LDA gives α-trisilicon tetranitride (under uniaxial strain of -1.2% in the [0001] direction) an electron effective mass of 0.68 m_e. Measurements on Si3N4 (amorphous) find an electron mass of 0.5 m_e (film, approximate value).